DFT results

PBEsol at r²SCAN's lattice predicts that P on the Ga site in zincblende gallium(III) phosphide (+1 charge state, Td symmetry) (remark: the cell may be too small) has a mean distance from P to 4 P neighbours (for the defect's P, 64-site cell, one k-point) of 2.319 Å.